Computed values

HSE06-D3(BJ)//r2SCAN+rVV10 predicts that the ligand transfer F* + Ga(NMe2)3 → NMe2* + GaF(NMe2)2, which hands NMe2 to a top Si atom (originally bonded to 3 O and 1 F) on a-SiO2 surface, F surface density 4.1 nm⁻² (lateral cell area of 1.45 nm²) (remark: r2SCAN+rVV10 missed its lab check on barriers; a lower path may exist; one patch of a glass that a learned potential made; other bonds change too; the saddle may be that of another motion; the surface is metastable, as it has a lower form) has an overall activation energy with desorption included, taken as the largest climb from any state to a later one of 1.15 eV.
HSE06 predicts that Y on Hf's site next to Zr on Hf's site in HfO2 (space group Pca21) (charge +1, spin 1, about C1 symmetry, nucleus: Hf with 7 O at 2.05 to 2.21 Å, 4.2 Å from the atom with the most spin) (remark: the electron may be partly the host's own; the isotropic part lacks core polarization) has a hafnium-177 hyperfine interaction tensor eigenvalue closest to zero of -10.5 MHz, a ¹⁷⁷Hf HFC principal value A_ii (second largest in magnitude) of -11.3 MHz and a ¹⁷⁷Hf A-tensor eigenvalue of largest magnitude of -11.9 MHz.
ωB97X-D3(BJ) predicts that the transition state of the gas-phase ligand exchange CoCp2 + Al(CH3)3 → Co(CH3)Cp + Al(CH3)2Cp (quartet path, step 1 of 2) has a d(Co–C) for the bond broken by the reaction of 2.20 Å, a MBO of the Co–C bond that breaks in the reaction of 1.35, a d(Al–C) for the bond broken by the reaction of 1.99 Å, a MBO of the Al–C bond that breaks in the reaction of 0.98, a Co–C separation for the bond created by the reaction of 2.89 Å and a cobalt-carbon bond order from Mayer analysis for the bond that the reaction forms of 0.11.
r2SCAN+rVV10 predicts that a 6-atom Zn cluster on bare tetragonal W2N(001), of the β-Mo2N type (unreacted with the surface) (remark: this method missed its lab check; the program warned about an electronic state; the slab's magnetism may be an artefact; the surface is metastable, as it has a lower form) has a ΔE(upright or heaped − flat-lying) of 1.20 eV.
DD-RSH-CAM gives scandium incorporated on the tungsten sublattice in WO3 (space group P2_1/c) (remark: less sure for a partly filled d or f shell; a charge may not be stable) a (+2/+1) CTL above the VBM of 1.61 eV, a (+2/+1) CTL below the CBM of 2.25 eV, a (+1/0) CTL above the VBM of 1.61 eV and a (+1/0) CTL below the CBM of 2.25 eV.
TASK predicts that V_O with added H near the a-SiO2/a-InGaZnO4 interface (3.1 Å from interface 2 on the amorphous InGaZnO4 side) (remark: one site in one model; shallow levels aren't counted; the passivant doesn't stay bonded at the defect; its depth differs with its charge) has an equilibrium trap charge state with E_F at E_v of a-InGaZnO4 of 3 e and a stable charge state at the CBM of amorphous InGaZnO4 of 1 e.
PBEsol ΔSCF on r2SCAN geometries predicts that beryllium incorporated on the indium sublattice neighboring sulfur incorporated on the phosphorus sublattice in InP (charge 0, atom: In with 3 P at 2.54 to 2.56 Å and 1 S at 2.64 Å, 2.6 Å from the defect) (remark: such values missed their lab check, which had only other elements; one k-point can split like atoms by about 0.3 eV) has a binding-energy shift of the In 3d photoemission peak from its position in the defect-free material of 0.30 eV.
HSE06 predicts that nitrogen incorporated on the oxygen sublattice neighboring a missing oxygen atom in ZrSiO4 (space group I4_1/amd) (charge 0, spin 1/2, about Cs symmetry, nucleus: O with 1 Si at 1.63 Å and 2 Zr at 2.16 to 2.24 Å, 3.54 Å from the atom with the most spin, mean of 2 alike) (remark: this charge is never the stable one) has a ¹⁷O principal hyperfine coupling constant (smallest in magnitude) of -3.28 MHz, an oxygen-17 hyperfine interaction tensor eigenvalue with the middle absolute value of -3.39 MHz, a ¹⁷O A-tensor eigenvalue of largest magnitude of -10.7 MHz and a core contribution to the ¹⁷O Fermi contact term of 1.73 MHz.
rev-vdW-DF2 predicts that solid Li2(C11H26N3)2 (C11H26N3 has SMILES CN(C)CCN(C)CC[N-]C(C)(C)C) (disordered molecular crystal modeled as ordered, space group P21/c, 4 formula units in the primitive cell) has a ⟨d(Li–Li)⟩ for bridged pairs of 2.444 Å, a mean Li-N bond length of 2.073 Å, a shortest H···H contact between neighboring molecules of 2.11 Å, a shortest intermolecular C···H distance of 2.73 Å and a shortest C···C contact between neighboring molecules of 3.48 Å.
PBEsol on HSE06 geometries gives vanadium incorporated on the gallium sublattice in GaAs (charge 0, spin 1, about Td symmetry, nucleus: Ga with 4 As at 2.45 to 2.46 Å, 4.02 Å from the atom with the most spin, mean of 12 alike) (remark: the isotropic part lacks core polarization) a ⁶⁹Ga isotropic hyperfine coupling of 41.3 MHz and a b(⁶⁹Ga) (axial hf term, A∥ = a + 2b) of 0.88 MHz.
LAK on r2SCAN geometries gives an O atom (neighbours Ga at 1.87 Å (which has 4 O), In at 2.13 Å (5 O), In at 2.20 Å (4 O); 3.24 Å from the defect) at an O vacancy holding one H (charge 0; as H on metal; the missing O was bonded to 2 In and 1 Zn; nearest metals In at 1.9 Å, Zn at 2.0 Å, In at 2.5 Å, Ga at 3.3 Å and In at 3.5 Å) in In-Ga-Zn oxide (amorphous, 3:1:1 metal atomic ratio) (remark: not checked against measurements; a learned potential made the glass; it may ionize in a larger cell; this form is never the stable one in HSE06) an A_iso(¹⁷O) of -40.5 MHz, a smallest-magnitude ¹⁷O A-tensor principal component of -32.0 MHz, an oxygen-17 principal hyperfine parameter A of intermediate magnitude of -32.1 MHz and a ¹⁷O hyperfine tensor eigenvalue of greatest magnitude of -57.5 MHz.
HSE06 predicts that a Si dangling bond (backed by two O and one Si) with added SH near the interface of SiO2 on Si(001) (model 2) (0.9 Å from interface 1 on the amorphous SiO2 side) (remark: one site in one model; the defect moves or rebonds away from this site; the site was built around H, so may be tight; a lower structure may be missing; its depth differs with its charge; not checked against measurements) has a passivation reaction energy (negative if exothermic) exchanging atoms with orthorhombic S8 and H2 molecules (Fermi level at mid-gap of Si) of -0.84 eV and an energy of passivation by H2S with elimination of 1/2 H2 (E_F midway between the Si VBM and CBM, negative if exothermic) of -0.41 eV.
r2SCAN with semicore states gives a Ga atom (bonded to 5 O at 1.85 to 2.06 Å) (the lower in coupling of 2 such) in amorphous In-Ga-O with In:Ga = 1:2 (defect-free, melt-quenched sample 5) (remark: such values missed their lab check; a learned potential made the glass) a C_Q(⁷¹Ga) of -23.2 MHz.
r2SCAN+rVV10 gives the reaction O-AlMe(OiPr)* + N2O → O-Al(OMe)(OiPr)* + N2 (oxidant's insertion; following O-H* + AlMe2(OiPr) → O-AlMe(OiPr)* + CH4; the grafted Al is bonded to one O and one OH of the surface) on hydroxylated α-Al2O3(0001) surface with 15.3 nm⁻² of bridging OH (periodic cell with a 1.37 nm² cross section) (remark: charges from the smooth valence density) a transition-state Bader charge of the reacting aluminum atom of 2.48 e, a transition-state Bader charge of the reacting carbon atom of -0.41 e, a transition-state Bader charge of the reacting nitrogen atom of 0.04 e and a transition-state Bader charge of the reacting oxygen atom of -0.63 e.
HSE06 gives fluorine incorporated on the oxygen sublattice neighboring scandium incorporated on the zirconium sublattice in monoclinic ZrO2 (charge +1, spin 1/2, on the O site with 3 Zr at a mean 2.09 Å, about C1 symmetry, nucleus: F with 2 Zr at 2.18 to 2.29 Å and 1 Sc at 2.19 Å, part of the defect, 2.79 Å from the atom with the most spin) (remark: in a test radical the isotropic part was over 25% off the all-electron value) an isotropic ¹⁹F hyperfine coupling constant of 13.8 MHz and an anisotropic ¹⁹F hyperfine constant b (A∥ = a + 2b) of 14.8 MHz.
LAK on r2SCAN geometries gives an O atom (neighbours Ga at 1.84 Å (which has 4 O), Ga at 1.85 Å (4 O), Ga at 1.92 Å (5 O); 2.44 Å from the defect) at interstitial H (charge 0; as unbonded H; nearest metals Zn at 2.4 Å, Ga at 2.6 Å, Ga at 2.7 Å, Ga at 2.7 Å and Ga at 2.8 Å) in amorphous Ga-Zn-O with Ga:Zn = 5:1 (remark: a learned potential made the glass; this form is never the stable one in HSE06) an A_iso(¹⁷O) of -32.4 MHz, a smallest-magnitude ¹⁷O A-tensor principal component of -25.9 MHz, an oxygen-17 principal hyperfine parameter A of intermediate magnitude of -26.3 MHz and a ¹⁷O hyperfine tensor eigenvalue of greatest magnitude of -45.0 MHz.